First-principles data

Within r2SCAN+rVV10, the etch step (*Si)2(*SiI)SiI + Br(g) → (*Si)2SiIBr + *SiI• (Br• breaking the Si-Si dimer bond) on silicon (100)-(2×1) with a single iodine on each dimer atom (simulation cell with a 1.18 nm² cross-section parallel to the surface) (remark: includes the strain of a crowded layer) is found to have a zero-point vibrational energy correction to the barrier from the adsorbed state of 0.00 eV.

Within r2SCAN+rVV10, the etch step (*O)2SiF2 + HF(g) + HF(g) → (*O)SiF3 + *OH + HF(g) (HF breaking the Si-O back bond, with a second HF as the proton's relay; once the site has reacted with 1 HF) on amorphous SiO$_2$ terminated with free OH groups at 1.4 per nm² (cleavage of the 1.59 Å bond of the Si initially coordinated by F at 1.58 and 1.58 Å and O at 1.59 and 1.61 Å, cell area 1.45 nm²) (remark: one patch of a glass that a learned potential made; one site of one small amorphous model; other bonds change too; the surface is metastable, as it has a lower form) is found to have a ZPE(TS) − ZPE(adsorbed reactant) of -0.09 eV and a ZPE(TS) − ZPE(separated reactants) of 0.07 eV.